Calculated properties

amorphous 2:1:1 indium-gallium-zinc oxide, Ga atom (neighbours O at 1.83, 1.87 and 1.95 Å; H at 1.53 Å; nearest metal Zn at 2.78 Å; 1.53 Å from the defect) at an O vacancy with one H 3.1 Å away (charge -1; as H on metal; the missing O was bonded to 1 Ga and 2 Zn; the metals nearest to the vacant site are Zn at 1.6 Å, Ga at 1.6 Å, Zn at 2.2 Å, Zn at 2.6 Å and In at 3.3 Å) / DFT (r2SCAN) (remark: not checked against measurements; a learned potential made the glass; the structure isn't a minimum in HSE06; it may ionize in a larger cell; metals trap two of the electrons, and in HSE06 such forms are almost never as stable as charge +1; without the cell's charged background, about 0.2 eV higher per unit of positive charge; with the core hole its sign may differ) / Ga 1s binding energy shift in the initial-state approximation, relative to the Ga mean in the pristine film 0.33 eV / initial-state Ga 1s core-level binding energy shift relative to the same atom in the defect-free structure 0.11 eV
amorphous Ga-Zn mixed oxide with a molar Ga-to-Zn ratio of 2:1, Ga atom (bonded to 4 O; 3.30 Å from the defect) at an O vacancy holding one H (charge -1; as H on metal; the missing O was bonded to 2 Ga and 1 Zn; nearest metals Ga at 1.8 Å, Ga at 1.9 Å, Ga at 3.1 Å, Ga at 3.1 Å and Zn at 3.3 Å) / DFT (r2SCAN) (remark: not checked against measurements; a learned potential made the glass; metals trap two of the electrons; without the cell's charged background, about 0.2 eV higher per unit of positive charge; with the core hole its sign may differ) / Ga 1s binding energy shift in the initial-state approximation, relative to the Ga mean in the pristine film -0.19 eV / initial-state Ga 1s core-level binding energy shift relative to the same atom in the defect-free structure 0.12 eV
amorphous 1:4:1 indium-gallium-zinc oxide, Ga atom (bonded to 4 O; 3.72 Å from the defect) at an O vacancy holding one H (charge -1; as H on metal; the missing O was bonded to 1 In, 2 Ga and 1 Zn; nearest metals Ga at 1.7 Å, Zn at 2.1 Å, In at 2.3 Å, Ga at 2.6 Å and Ga at 3.4 Å) / DFT (r2SCAN) (remark: not checked against measurements; a learned potential made the glass; metals trap two of the electrons, and in HSE06 such forms are almost never as stable as charge +1; includes a lasting rearrangement of the glass; without the cell's charged background, about 0.2 eV higher per unit of positive charge; with the core hole its sign may differ) / Ga 1s binding energy shift in the initial-state approximation, relative to the Ga mean in the pristine film 0.48 eV / initial-state Ga 1s core-level binding energy shift relative to the same atom in the defect-free structure -0.06 eV
amorphous Ga-Zn mixed oxide with a molar Ga-to-Zn ratio of 1:1, Ga atom (with a share of the trapped electrons; neighbours O at 1.86, 1.90 and 1.94 Å; nearest metal Ga at 2.49 Å; 3.08 Å from the defect) at interstitial H (charge -1; as a hydroxyl; nearest metals Ga at 2.5 Å, Zn at 2.6 Å, Zn at 2.8 Å, Zn at 2.8 Å and Ga at 3.1 Å) / DFT (r2SCAN) (remark: not checked against measurements; a learned potential made the glass; metals trap two of the electrons; includes a lasting rearrangement of the glass; without the cell's charged background, about 0.2 eV higher per unit of positive charge; with the core hole its sign may differ) / Ga 1s binding energy shift in the initial-state approximation, relative to the Ga mean in the pristine film 0.01 eV / initial-state Ga 1s core-level binding energy shift relative to the same atom in the defect-free structure 0.03 eV
amorphous In-Ga oxide (In:Ga = 1:5), Ga atom (bonded to 5 O; 3.55 Å from the defect) at an O vacancy holding one H (charge -1; as H on metal; the missing O was bonded to 3 Ga; nearest metals Ga at 1.4 Å, Ga at 1.9 Å, Ga at 2.0 Å, Ga at 3.2 Å and Ga at 3.5 Å) / DFT (r2SCAN) (remark: not checked against measurements; a learned potential made the glass; metals trap two of the electrons, and in HSE06 such forms are almost never as stable as charge +1; without the cell's charged background, about 0.2 eV higher per unit of positive charge; with the core hole its sign may differ) / Ga 1s binding energy shift in the initial-state approximation, relative to the Ga mean in the pristine film -0.20 eV / initial-state Ga 1s core-level binding energy shift relative to the same atom in the defect-free structure -0.20 eV
amorphous In-Ga-Zn oxide (In:Ga:Zn = 2:3:1), Ga atom (bonded to 4 O; 3.90 Å from the defect) at interstitial H (charge -1; as a hydroxyl; nearest metals Zn at 2.3 Å, Ga at 2.5 Å, In at 2.7 Å, In at 3.0 Å and Ga at 3.1 Å) / DFT (r2SCAN) (remark: not checked against measurements; a learned potential made the glass; it may ionize in a larger cell; metals trap two of the electrons, and in HSE06 such forms are almost never as stable as charge +1; includes a lasting rearrangement of the glass; without the cell's charged background, about 0.2 eV higher per unit of positive charge; with the core hole its sign may differ) / Ga 1s binding energy shift in the initial-state approximation, relative to the Ga mean in the pristine film -0.11 eV / initial-state Ga 1s core-level binding energy shift relative to the same atom in the defect-free structure -0.07 eV
amorphous 3:2:1 indium-gallium-zinc oxide, Ga atom (bonded to 4 O; 3.65 Å from the defect) at an O vacancy (charge 0; the missing O was bonded to 2 In, 1 Ga and 1 Zn; nearest metals In at 1.7 Å, Ga at 1.8 Å, Zn at 2.2 Å, In at 2.4 Å and In at 3.4 Å) / DFT (r2SCAN) (remark: not checked against measurements; a learned potential made the glass; with the core hole its sign may differ) / Ga 1s binding energy shift in the initial-state approximation, relative to the Ga mean in the pristine film 0.27 eV / initial-state Ga 1s core-level binding energy shift relative to the same atom in the defect-free structure 0.21 eV
amorphous In-Ga mixed oxide with a molar In-to-Ga ratio of 1:2, Ga atom (bonded to 5 O; 3.68 Å from the defect) at an O vacancy (charge +2; the missing O was bonded to 3 Ga; nearest metals Ga at 2.1 Å, Ga at 2.4 Å, Ga at 2.5 Å, In at 3.2 Å and Ga at 3.3 Å) / DFT (r2SCAN) (remark: not checked against measurements; a learned potential made the glass; without the cell's charged background, about 0.2 eV higher per unit of positive charge; with the core hole its sign may differ) / Ga 1s binding energy shift in the initial-state approximation, relative to the Ga mean in the pristine film 0.26 eV / initial-state Ga 1s core-level binding energy shift relative to the same atom in the defect-free structure -0.01 eV
Ga$_2$O$_3$ with an amorphous structure, Ga atom (bonded to 4 O; 2.66 Å from the defect) at an O vacancy holding two H (charge 0; as two H on metals; the missing O was bonded to 3 Ga; nearest metals Ga at 1.9 Å, Ga at 2.2 Å, Ga at 2.6 Å, Ga at 2.7 Å and Ga at 2.9 Å) / DFT (r2SCAN) (remark: not checked against measurements; a learned potential made the glass; with the core hole its sign may differ) / Ga 1s binding energy shift in the initial-state approximation, relative to the Ga mean in the pristine film 0.43 eV / initial-state Ga 1s core-level binding energy shift relative to the same atom in the defect-free structure 0.22 eV
amorphous In-Ga mixed oxide with a molar In-to-Ga ratio of 3:1, Ga atom (bonded to 4 O; 3.39 Å from the defect) at an O vacancy with one H 3.7 Å away (charge -1; as H on metal; the missing O was bonded to 2 In and 1 Ga; the metals nearest to the vacant site are In at 2.0 Å, In at 2.0 Å, In at 3.4 Å, In at 3.4 Å and In at 3.5 Å) / DFT (r2SCAN) (remark: not checked against measurements; a learned potential made the glass; metals trap two of the electrons, and in HSE06 such forms are almost never as stable as charge +1; without the cell's charged background, about 0.2 eV higher per unit of positive charge; with the core hole its sign may differ) / Ga 1s binding energy shift in the initial-state approximation, relative to the Ga mean in the pristine film -0.36 eV / initial-state Ga 1s core-level binding energy shift relative to the same atom in the defect-free structure -0.28 eV
amorphous Ga-Zn mixed oxide with a molar Ga-to-Zn ratio of 5:1, Ga atom (bonded to 4 O; 2.82 Å from the defect) at an O vacancy (charge 0; the missing O was bonded to 3 Ga and 1 Zn; nearest metals Ga at 1.4 Å, Ga at 1.8 Å, Zn at 2.6 Å, Ga at 2.8 Å and Ga at 3.5 Å) / DFT (r2SCAN) (remark: not checked against measurements; a learned potential made the glass; includes a lasting rearrangement of the glass; with the core hole its sign may differ) / Ga 1s binding energy shift in the initial-state approximation, relative to the Ga mean in the pristine film -0.21 eV / initial-state Ga 1s core-level binding energy shift relative to the same atom in the defect-free structure -0.28 eV
amorphous In-Ga mixed oxide with a molar In-to-Ga ratio of 2:1, Ga atom (bonded to 4 O; 3.00 Å from the defect) at an O vacancy holding one H (charge +1; as H on metal; the missing O was bonded to 2 In and 1 Ga; nearest metals Ga at 1.9 Å, In at 2.1 Å, In at 2.4 Å, Ga at 3.0 Å and In at 3.1 Å) / DFT (r2SCAN) (remark: not checked against measurements; a learned potential made the glass; without the cell's charged background, about 0.2 eV higher per unit of positive charge; with the core hole its sign may differ) / Ga 1s binding energy shift in the initial-state approximation, relative to the Ga mean in the pristine film 0.42 eV / initial-state Ga 1s core-level binding energy shift relative to the same atom in the defect-free structure 0.03 eV
amorphous 1:2:1 indium-gallium-zinc oxide, Ga atom (bonded to 4 O; 3.97 Å from the defect) at an O vacancy holding one H (charge -1; as H on metal; the missing O was bonded to 1 In and 2 Ga; nearest metals Ga at 1.9 Å, In at 2.0 Å, Ga at 2.5 Å, Zn at 2.7 Å and In at 3.1 Å) / DFT (r2SCAN) (remark: not checked against measurements; a learned potential made the glass; metals trap two of the electrons, and in HSE06 such forms are almost never as stable as charge +1; includes a lasting rearrangement of the glass; without the cell's charged background, about 0.2 eV higher per unit of positive charge; with the core hole its sign may differ) / Ga 1s binding energy shift in the initial-state approximation, relative to the Ga mean in the pristine film -0.15 eV / initial-state Ga 1s core-level binding energy shift relative to the same atom in the defect-free structure 0.01 eV
amorphous In-Ga mixed oxide with a molar In-to-Ga ratio of 1:1, Ga atom (bonded to 5 O; 3.80 Å from the defect) at interstitial H (charge -1; as H on metal; nearest metals Ga at 1.5 Å, Ga at 1.7 Å, Ga at 2.9 Å, In at 3.0 Å and In at 3.3 Å) / DFT (r2SCAN) (remark: not checked against measurements; a learned potential made the glass; usually not the lowest form at this charge; without the cell's charged background, about 0.2 eV higher per unit of positive charge; with the core hole its sign may differ) / Ga 1s binding energy shift in the initial-state approximation, relative to the Ga mean in the pristine film -0.15 eV / initial-state Ga 1s core-level binding energy shift relative to the same atom in the defect-free structure -0.11 eV
amorphous Ga-Zn mixed oxide with a molar Ga-to-Zn ratio of 1:5, Ga atom (bonded to 4 O and 1 H; to 4 O without the defect; 1.79 Å from the defect) at an O vacancy with one H 2.5 Å away (charge -1; as H on metal; the missing O was bonded to 1 Ga and 3 Zn; the metals nearest to the vacant site are Ga at 1.6 Å, Zn at 1.6 Å, Zn at 1.7 Å, Zn at 2.5 Å and Ga at 3.2 Å) / DFT (r2SCAN) (remark: not checked against measurements; a learned potential made the glass; metals trap two of the electrons, and in HSE06 such forms are almost never as stable as charge +1; without the cell's charged background, about 0.2 eV higher per unit of positive charge; with the core hole its sign may differ) / Ga 1s binding energy shift in the initial-state approximation, relative to the Ga mean in the pristine film -0.03 eV / initial-state Ga 1s core-level binding energy shift relative to the same atom in the defect-free structure 0.03 eV
amorphous 1:1:4 indium-gallium-zinc oxide, Ga atom (bonded to 5 O; 2.39 Å from the defect) at interstitial H (charge +1; as a hydroxyl; nearest metals Zn at 2.4 Å, Ga at 2.4 Å, Zn at 2.6 Å, In at 2.7 Å and Ga at 2.8 Å) / DFT (r2SCAN) (remark: not checked against measurements; a learned potential made the glass; includes a lasting rearrangement of the glass; without the cell's charged background, about 0.2 eV higher per unit of positive charge; with the core hole its sign may differ) / Ga 1s binding energy shift in the initial-state approximation, relative to the Ga mean in the pristine film 0.54 eV / initial-state Ga 1s core-level binding energy shift relative to the same atom in the defect-free structure 0.37 eV
amorphous 2:1:3 indium-gallium-zinc oxide, Ga atom (with a share of the trapped electrons; neighbours O at 1.83, 1.94 and 1.98 Å; nearest metal In at 2.70 Å; 3.02 Å from the defect) at an O vacancy holding one H (charge -1; as H on metal; the missing O was bonded to 2 In, 1 Ga and 1 Zn; nearest metals In at 2.0 Å, In at 2.2 Å, Zn at 2.5 Å, Ga at 3.0 Å and Zn at 3.1 Å) / DFT (r2SCAN) (remark: not checked against measurements; a learned potential made the glass; metals trap two of the electrons, and in HSE06 such forms are almost never as stable as charge +1; without the cell's charged background, about 0.2 eV higher per unit of positive charge; with the core hole its sign may differ) / Ga 1s binding energy shift in the initial-state approximation, relative to the Ga mean in the pristine film 0.18 eV / initial-state Ga 1s core-level binding energy shift relative to the same atom in the defect-free structure 0.14 eV